Within HISS, oxygen atom at a regular site near the amorphous Al₂O₃/amorphous InGa₃Zn₂O₈ interface (1.2 Å into the amorphous Al2O3 from interface 1, total charge +1, reaction: O-H → H on another O, sought towards the channel's middle) (remark: one path at one site in one model; the products have a lower arrangement; not checked against measurements) is found to have a reverse barrier of 0.97 eV. Within HSE06-D3(BJ)//r²SCAN+rVV10, the etch step (*Si)SiF3 + HCl(g) → *SiH + SiClF3(g) (HCl breaking the last Si-Si back bond; once the site has reacted with 2 F2) on F-terminated Si(100)-(2×1) (one F per dimer atom) (1.18 nm² surface cell) (remark: r2SCAN+rVV10 missed its lab check on barriers; may include the relief of strain in an etched pit) is found to have a reverse barrier (from the adsorbed products) of 3.02 eV. Within r²SCAN+rVV10, the etch step COF2(g) → COF (on 1 Ga and 1 O) + F (on 2 Zn) (COF2 breaking its C-F bond) on bare amorphous InGaZnO4 (1.16 nm² cell) (remark: not checked against measurements; a higher saddle may lie on the way; one patch of a glass that a learned potential made; the path starts from an adduct; the saddle covers only a later part of the step; the saddle covers only part of the step) is found to have a reverse barrier of 0.74 eV. Within RPBE//r²SCAN+rVV10, the ligand transfer O* + CCl4 → O-CCl3* + Cl*, which hands Cl to a top Sn atom (originally bonded to 5 O) on clean rutile SnO₂(110) surface (1.29 nm² surface cell) (remark: not checked against measurements; other bonds change too; sensitive to the slab's thickness; the saddle covers only part of the step; the saddle may be that of another motion) is found to have a reverse barrier of 2.50 eV. a Si dangling bond with three Si back-bonds near the SiO₂/Si₀.₇₅Ge₀.₂₅(001) interface, the Si₀.₇₅Ge₀.₂₅ strained to Si (0.8 Å into the Si0.75Ge0.25 from interface 2, total charge 0, reaction: Si• + NH3 → Si-NH2 + H) was studied in RPBE (remark: one path at one site in one model; the bonds that change differ from those named; the released atom ends up bonded, not free; the products have a lower arrangement; not checked against measurements), where its reverse barrier equals 0.60 eV. Within DFT-r2SCAN, N vacancy close to the Si(001)/Si₃N₄ interface (2.1 Å into the amorphous Si3N4 from interface 1, total charge +2, reaction: H in the N vacancy → the vacancy + H on a nearby anion) (remark: one path at one site in one model; the products have a lower arrangement; not checked against measurements) is found to have a reverse barrier of 0.75 eV and a reaction energy (final less initial state) of 0.90 eV. a Ge dangling bond back-bonded to three Ge atoms near the Al₂O₃/Ge(001) interface (0.7 Å into the Ge from interface 1, the upper (001) face of Ge against Al2O3, total charge 0, reaction: Ge• + H2O → Ge-OH + H) was studied in DFT-HSE06 (remark: one path at one site in one model; the released atom ends up bonded, not free; not checked against measurements), where its reverse barrier equals 0.80 eV. Within RPBE//r²SCAN+rVV10, the etch step *Ga + *OH + HF(g) → *Ga-F + H2O(g) (HF turning OH into H2O) on GaN(0001) with 75% of the surface Ga atoms terminated by OH and 25% by H₂O (1.05 nm² surface cell) (remark: not checked against measurements; a higher saddle may lie on the way; the polar slab has an unscreened field; the saddle covers only a later part of the step; the saddle covers only part of the step; the surface is metastable, as it has a lower form) is found to have a reverse barrier (from the adsorbed products) of 0.00 eV. Within HSE06-D3(BJ)//r²SCAN+rVV10, the etch step COF2(g) → COF (on 1 O and 1 Zn) + F (on 2 Zn) (COF2 breaking its C-F bond) on bare wz-ZnO(101̄0) slab (1.34 nm² surface cell) (remark: not checked against measurements; the path starts from an adduct; the saddle covers only a later part of the step; the saddle covers only part of the step) is found to have a reverse barrier of 1.10 eV. The ligand transfer O* + CF4 → O-CF3* + F*, which hands F to a top Al atom (originally bonded to 3 O) on adsorbate-free α-Al₂O₃(0001) (1.37 nm² surface cell) was studied in rev-vdW-DF2//r²SCAN+rVV10 (remark: not checked against measurements; other bonds change too), where its reverse barrier equals 3.73 eV. The reaction Cl* + H* → HCl(g) (recombinative desorption) at the two atoms of one dimer (Si-Cl and Si-H) on H-terminated Si(001)-(2×1) apart from the reaction site, with one subsurface P atom directly below the reaction site (2.36 nm² surface cell) was studied in HSE06-D3(BJ)//r²SCAN+rVV10 (remark: r2SCAN+rVV10 missed its lab check on barriers), where its reverse barrier (from the adsorbed products) equals 0.26 eV. The etch step (*Si)2GeF2 + F(g) → (*Si)GeF3 + *Si• (F• breaking the Ge-Si back bond, from the Ge side; once the site has reacted with 1 F2) on Si₀.₅Ge₀.₅(100)-(2×1), with one F on each dimer atom (one Ge at the site coordinated before the step to F at 1.72 and 1.77 Å and Si at 2.39 and 2.40 Å, 1.22 nm² simulation cell) was studied in rev-vdW-DF2//r²SCAN+rVV10 (remark: r2SCAN+rVV10 missed its lab check on barriers; a barrierless path may exist; a lower path may exist; one random arrangement of the alloy; semilocal DFT tends to lower or remove radicals' barriers; the etchant has already bound at the start; the path was followed in a higher electronic state; the saddle covers only part of the step; the saddle may be that of another motion), where its reverse barrier equals 0.35 eV.